compound  space group  case  method  remark  result
cubic Ne (neon)  Im-3m, #229  +3% (001) biaxial strain  r2SCAN+D3(BJ)  doubtful: two programs disagree under rVV10  volume 18 Å³/atom
monoclinic Sr5N2SeS  Cm, #8  -  DFT-r2SCAN  -  hole mass (harmonic mean over directions) 2.037 m_e
hexagonal Ni2AgCu2In  P-6m2, #187  -  AM05  -  density of states within about 0.2 eV of the Fermi level 0.533 states/eV per atom
tetragonal NiO2 (nickel dioxide)  I4_1/amd, #141  -  r2SCAN+rVV10  -  density 5.196 g/cm³; mean distance to the nearest neighbour 1.822 Å; lattice constant a 3.642 Å; lattice constant c 8.742 Å; shortest distance from Ni to another atom 1.822 Å